Formula & Symmetry & Case & experiment & Method & Remark & Result \\
\hline
MnCoBi3 & Cmmm & +5.4% shear strain between [001] and [010] & - & r²SCAN & - & net magnetization 0.87 μB per atom \\
Rb$_2$ZrI$_3$Br$_3$ & R$\bar{3}$m & at 3 GPa & - & DD-r2SCANH & - & computed direct band gap 3.169 eV \\
CoNi$_3$GeSi$_3$ & Pm & on the lattice of CoPt3GeSi3 & - & GGA-PBEsol & - & computed bandgap energy 0.00 eV \\
ordered PbZn$_{0.5}$Hg$_{0.5}$Te$_2$ & P2/m & at 6 GPa & - & r²SCAN & - & computed bandgap energy 0.00 eV \\
BaAu$_2$VSe$_4$ & I222 & no spin & - & GGA-PBEsol & - & volume 25.9 Å³/atom \\
InAl$_3$BP$_5$ & Cm & - & - & r²SCAN & - & electron effective mass m* 0.43 m₀ \\
C$_{12}$H$_{16}$Cl$_2$CuN$_4$O$_2$ & P$\bar{1}$ & - & - & r²SCAN & doubtful: it includes the strain energy of another functional's geometry & formation energy from the elements -0.23 eV/atom \\
Ba$_2$AlBiO$_6$ & Fm$\bar{3}$m & - & - & WC & - & computed bandgap energy 0.00 eV \\
La$_2$S$_2$HF & P$\bar{6}$m2 & on the lattice of La2Se2HF & - & HSE & - & average nearest-neighbour interatomic distance 2.647 Å; average nearest-neighbor distance at the 12-coordinate S site 3.150 Å \\
HfTi3Ge2 & P-3m1 & - & - & r²SCAN & doubtful: the average over energy may be far from the value at the Fermi level itself, and can even change the other way & electronic density of states near the Fermi level (within about 0.4 eV) 0.626 states/eV per atom \\
HfSnSe$_2$Te$_2$ & C2/m & - & - & DFT-LDA & - & electronic density of states near the Fermi level (within about 0.2 eV) 0.460 states/eV per atom \\
GeF$_4$ & I$\bar{4}$3m & - & density 3.148 g/cm³ (solid) & HSE06+D3 & - & D$_{calc}$ 3.011 g/cm^3 \\